DFT results

a freestanding ZrO2 membrane with (110) faces and 8 cation layers, derived from the monoclinic P21/c polymorph (with 1 HF taken up on each face per 39 Å² cell) was studied in PBEsol on r²SCAN+rVV10 geometries (remark: not checked against measurements; sensitive to the arrangement of H), where its magnitude of the difference between its faces' vacuum levels equals 0.00 eV. Within r²SCAN+rVV10, a freestanding Hf0.5Zr0.5O2 membrane with (111) faces and 5 cation layers, derived from the monoclinic P21/c polymorph (Hf and Zr in alternate planes, with 6 H2O taken up on each face per 49 Å² cell) (remark: not checked against measurements; some molecules are loosely bound and turn easily; sensitive to the arrangement of H) is found to have a magnitude of the difference between its faces' vacuum levels of 0.04 eV and a change in ionisation energy from the bare film (from the bulk band edge, mean of both faces) of -1.16 eV.